{"compound": "orthorhombic SnIn₃Rh₂", "space_group": "Fmm2", "method": "PBEsol", "remark": "doubtful", "energy of mixing ΔE_mix (reference states: RhSn₂ and RhIn₂, both in space group I4/mcm) [meV atom⁻¹]": -5.070}